First-principles data

Formula; Space group; System; Functional; Remark; Result
ordered Hf0.5Zr0.5O2; No. 7; Ti_Hf–H_i, polar orthorhombic phase, Hf and Zr in alternate (001) planes, charge +1, C1 symmetry, local vibrational mode: the 2nd highest of 2, a bend or wag of H across its bond to O; RPBE at r2SCAN's lattice; -; harmonic vibrational frequency 898 cm-1
HF2⁻-induced Si–O bond breaking in the oxidized-SiGe model compound Si(OH)3-OGe(OH)3 in water; -; 3 further explicit waters, etchant at 1 mol/L, associative path; ωB97M-V/C-PCM//B3LYP-D4; this method missed its lab check; "complexation free energy at 25 °C (reactant complex minus separated reactants) 5.8 kJ mol⁻¹; ΔG_TS1 referenced to the separate reactants (Si–F bond making and H transfer, T = 25 °C) 42.3 kJ mol⁻¹; free energy of intermediate 1 (adduct) at 25 °C with respect to the separated reactants 13.9 kJ mol⁻¹; Gibbs free energy of the second transition state (H transfer) relative to the separated reactants at 25 °C 30.6 kJ mol⁻¹; Gibbs free energy change from the separated reactants to the second intermediate, an adduct, at 25 °C 25.0 kJ mol⁻¹; ΔG(TS3, Si–O cleavage) vs. separated reactants at 25 °C 29.9 kJ mol⁻¹"
gaseous BF3(NHMe2); -; name: (dimethylamine)trifluoroboron; B2GP-PLYP-D3(BJ)//ωB97X-D3(BJ); not checked against measurements; "IP_vert 12.24 eV; adiabatic ionisation potential (AIP) for forming the cation as weakly bound fragments 9.12 eV"
trigonal BaSi2; P-3m1; r2SCAN structure; PBEsol; -; "specific Sharvin conductance, (0001) plane 0.292 ×10¹⁵ S/m²; specific Sharvin conductance, (10-10) plane 0.324 ×10¹⁵ S/m²; specific Sharvin conductance, (11-20) plane 0.328 ×10¹⁵ S/m²; specific Sharvin conductance, (10-11) plane 0.308 ×10¹⁵ S/m²"
reactant complex of the gas-phase insertion TiCpCl3 + SiH2 → Ti(SiH2Cl)CpCl2; -; singlet; ωB97X-D3(BJ); -; "Ti-Cl internuclear distance for the bond broken in going from reactants to products 2.43 Å; Ti-Cl MBO (bond broken on reaction) 0.63; Ti–Si distance (bond formed in the reaction) 3.05 Å; Ti-Si MBO (bond formed on reaction) 0.31; Si–Cl distance (bond formed in the reaction) 2.24 Å; Si-Cl MBO (bond formed on reaction) 0.71"
P21/c Hf0.5Zr0.5O2 with 6.25% of the cations replaced by Cd, charge-balanced by O vacancies at 3.12% site concentration; -; stress-free, one quasi-random Hf15Zr15Cd2O62 cell; r2SCAN; not checked against measurements; "minimum pseudocubic lattice parameter 5.144 Å; intermediate pseudocubic lattice parameter 5.214 Å; max(a_pc, b_pc, c_pc) 5.323 Å"
CuZn; No. 221; (112) antiphase boundary, with a shift of 1/2[11-1]; r2SCAN; rough; normal displacement across the fault (positive for expansion) 0.02 Å
Ga2O3 in the amorphous state; -; "Ga atom (neighbours O at 1.83, 1.86, 1.87 and 1.87 Å; nearest metal Ga at 2.78 Å; 4.01 Å from the defect) at an O vacancy (charge +1; the missing O was bonded to 3 Ga; nearest metals Ga at 1.7 Å, Ga at 2.0 Å, Ga at 2.3 Å, Ga at 3.1 Å and Ga at 3.6 Å)"; LAK on r2SCAN geometries; "a learned potential made the glass; this form is never the stable one in HSE06"; "s-projected atomic spin population (PAW sphere) 0.005 electrons; n_p↑ − n_p↓ within the atomic PAW sphere 0.004 electrons; local d spin magnetization in the PAW sphere 0.000 electrons"
InGaZnO4 in the amorphous state; -; "O atom (bonded to 1 In and 2 Ga; 3.20 Å from the defect) at an O vacancy (charge 0; the missing O was bonded to 1 In and 3 Zn; nearest metals Zn at 1.6 Å, Zn at 1.8 Å, In at 1.9 Å, Zn at 2.5 Å and Ga at 3.3 Å)"; LAK on r2SCAN geometries; "such values missed their lab check; a learned potential made the glass"; oxygen-17 quadrupolar coupling C_Q 4.05 MHz
(Mg, Ti)-codoped w-AlN with Mg on 8.33% and Ti on 8.33% of cation sites; -; (0001) film at 0% biaxial strain, one quasi-random Al40Mg4Ti4N48 cell; r2SCAN+rVV10; -; "effective coordination number of N 3.9; mean interatomic distance from N to its bonded neighbors 1.902 Å"
the reaction HCO* → CO* + H* on Ni(111); -; -; harmonic transition-state theory on rev-vdW-DF2; this method missed its lab check on barriers; "200 °C forward rate constant, log10(k/s⁻¹) 11.3; 300 °C forward rate constant, log10(k/s⁻¹) 11.7; 400 °C forward rate constant, log10(k/s⁻¹) 11.9; log10 k_b (s⁻¹ per site, unit coverages) at 300 °C -0.4"
aqueous cleavage of the Si-O bond of Si(OH)-O at a corner of the cage Si4O6, whose other corners bear H (a cluster model of SiO2) by HF; -; 3 further explicit waters, etchant at 1 mol/L, associative path; LC-ωPBE-D3(BJ)/SMD//B3LYP-D4; "this method missed its lab check; the change with temperature is unreliable"; log10 k (Eyring, per bond, k in s⁻¹, 80 °C, 1 M etchant) 4.6
hydroxylated α-cristobalite SiO2(101) (single silanols, 4.9 OH/nm²); -; F atom (bonded to Si of the surface) of reacted PF5 (split into F4HOP (with OH from the slab, with no bond to the surface) and F (on Si)), coverage 0.61 per nm²; r2SCAN ΔSCF on r2SCAN+rVV10 geometries; "its lab check passed, but had no case like this; other products may be lower"; F 1s XPS peak position on a binding-energy scale zeroed at the adsorbate-free surface's vacuum level and calibrated with one measured line 692.46 eV
rutile TiO2 with 4 Al for Ti and 2 O vacancies in 16 formula units; -; lowest arrangement found, stress-free, space group C2/m, the ideal rutile cell's axes a ≤ b; LDA; the same calculation in PBEsol on the r2SCAN+rVV10 structure missed its lab check; "ε_∞ along a 5.23; relative permittivity at optical frequencies for E ∥ b 5.19; ε_∞ along c 6.48"
reaction of In(CH3)3 with HCOOH to form In(HCOO)(CH3)2 and CH4 in the gas phase; -; -; r2SCAN-D4//ωB97X-D3(BJ); -; heat of reaction ΔH at 298 K -172.2 kJ mol⁻¹
bare Si(100), with buckled dimers (p(2×2)); -; Ta atom (bonded to 5 N) of intact adsorbed Ta(NMe2)5, coverage 0.85 per nm²; HSE06 ΔSCF on r2SCAN+rVV10 geometries; "its lab check passed, but had no case like this; partly dissociated, with a bond stretched by over 18%; its calibration, in a metal, may not carry over; at best metastable, as a reacted form is lower; less sure, as electrons probably drifted into a level that the hole pulls down; less sure for a transition metal in a compound"; Ta 4f7/2 XPS peak position on a binding-energy scale zeroed at the adsorbate-free surface's vacuum level and calibrated with one measured line 30.90 eV